compound  space group  system  method  workfunction [eV]
cubic intermetallic MgTaCoIr (111) surface  F-43m  top layer half a plane of Co, then Ta  r2SCAN meta-GGA  3.9
orthorhombic intermetallic BaNi2Al5 (100) surface  Immm  top layer BaNi2Al5, then BaNi2Al5  r2SCAN meta-GGA  3.8
Heusler SmCu2In (100) surface  -  top layer SmIn, then 2 Cu  r2SCAN meta-GGA  3.5
FeSi-type ruthenium monosilicide (111) surface  -  top layer half a plane of Ru, then Si  r2SCAN meta-GGA  4.8